DFT results

* ferruccite (NaBF4) in Cmcm: r²SCAN D$_{calc}$ 2.63 g/cm³, ΔE vs. competing phases -186 meV per atom, atomisation energy per atom 4.94 eV per atom [lab value: density 2.4 g/cm³ (ferruccite)]